| Formula | Symmetry | Case | Method | Remark | Result |
|---|---|---|---|---|---|
| HPbOI | Pnma | - | sX-LDA | - | theoretical minimum direct energy gap 3.409 eV |
| B₄PAsSb₂(11-20) surface | R3m | 3.5 Å film | HSE06 hybrid DFT | - | theoretical minimum direct energy gap 2.079 eV |
| Li₂BaSrBi₂(11-20) surface | P-3m1 | 9.9 Å film | HSE06 hybrid DFT | - | theoretical minimum direct energy gap 1.051 eV |
| CaPb2Te3 | - | (010) film, about 10 Å thick, with Zn for the outermost Ca | HISS | - | theoretical minimum direct energy gap 0.896 eV |
| ScOBr | Pmmn | two-dimensional crystal, 1 layer | r2SCAN+D3(BJ) | - | theoretical minimum direct energy gap 3.920 eV |
| In₃GaSe₂S₂ | Pm | - | rev-vdW-DF2 | - | theoretical minimum direct energy gap 0.418 eV |
| CuBO2 | I-42d | (110) surface, 12.2 Å film | HISS | - | theoretical minimum direct energy gap 4.068 eV |
| Al₃PAs₂(100) surface | C2 | 5.9 Å film | HSE06 hybrid DFT | - | theoretical minimum direct energy gap 0.987 eV |
| MgBiO₃ | R-3 | - | HISS+SOC | - | theoretical minimum direct energy gap 2.769 eV; harmonic mean of the directional hole effective masses 1.473 mₑ |
| CdBr₂ | R-3m | two-dimensional crystal, 1 layer | HSE06+D3 | - | theoretical minimum direct energy gap 4.546 eV |
| CaC2-type BaO₂(100) surface | - | 15.1 Å film | HSE06 hybrid DFT | - | theoretical minimum direct energy gap 3.248 eV |
| Cd₂SnSiP₄ | I-4 | - | HISS | - | theoretical minimum direct energy gap 2.393 eV; harmonic mean of the directional hole effective masses 0.356 mₑ |
| ZnTeMoO₆ | P2₁2₁2 | two-dimensional crystal, 1 layer | TM | - | theoretical minimum direct energy gap 3.357 eV |
| Mg₂HgZnS₄(11-20) surface | P3m1 | 8.0 Å film | HSEsol | - | theoretical minimum direct energy gap 3.010 eV |
| ZnWO₄ | - | film, in (001) orientation,, about 8 Å thick ({101} on the underlying tetragonal axes), with S for the outermost O | GW (G₀W₀@r2SCAN) | - | theoretical minimum direct energy gap 3.035 eV |
| FrNaH2 | P4/nmm | (100) surface, 9.0 Å film | HSE06 hybrid DFT | - | theoretical minimum direct energy gap 3.368 eV |
| NaCdAs(010) surface | Pnma | 8.9 Å film | PBEsol+D3(BJ) | doubtful: the gap is so narrow that the bands may be crossed or inverted | theoretical minimum direct energy gap 0.124 eV |
| ScInZnSe₃(010) surface | P2₁/m | 7.7 Å film | HSE06 hybrid DFT | - | theoretical minimum direct energy gap 2.109 eV |
| HgZnTe₂(100) surface | Pna2₁ | 7.7 Å film | r2SCAN meta-GGA | - | theoretical minimum direct energy gap 1.446 eV |
| Sr₂Sc₂O₅(001) surface | C2/m | 11.1 Å film | HISS | - | theoretical minimum direct energy gap 5.298 eV |
| tetragonal CsAgCl₂(100) surface | - | 5.0 Å film | HSE06 hybrid DFT | - | theoretical minimum direct energy gap 4.277 eV |
| Rb2SrSn2Se4 | C2/m | (010) surface, 8.4 Å film | r2SCAN+D3(BJ)-ATM | - | theoretical minimum direct energy gap 1.518 eV |
| AgBO₂(001) surface | C2/c | 7.6 Å film | HSE12 | - | theoretical minimum direct energy gap 4.232 eV |
| Be₃ZnO₄(100) surface | I-42m | 6.0 Å film | HISS | - | theoretical minimum direct energy gap 2.398 eV |
| Pb₃TeO₄I₂(010) surface | Amm2 | 11.4 Å film | HSE06 hybrid DFT | - | theoretical minimum direct energy gap 3.016 eV |
| InSnI₃(0001) surface | R-3 | 7.8 Å film | r2SCAN meta-GGA | - | theoretical minimum direct energy gap 2.200 eV |
| SrGaAlSe4 | P4/nbm | - | HISS | - | theoretical minimum direct energy gap 3.459 eV |
| LaBiO₂Se(110) surface | P2₁/m | 10.3 Å film | HSE12s | - | theoretical minimum direct energy gap 2.838 eV |
| KCuTe | P-6m2 | (11-20) surface, 19.7 Å film | HISS | - | theoretical minimum direct energy gap 2.224 eV |
| Li₂SiO₃(110) surface | Cmc2₁ | 14.0 Å film | PBE0@PBE | - | theoretical minimum direct energy gap 6.664 eV |
| NaLiTe(100) surface | P4/nmm | 9.0 Å film | rMS-RPBEl | - | theoretical minimum direct energy gap 2.559 eV |
| Cs₂OsO₂Cl₄(100) surface | I4/mmm | 3.6 Å film | r2SCAN+rVV10 | - | theoretical minimum direct energy gap 2.006 eV |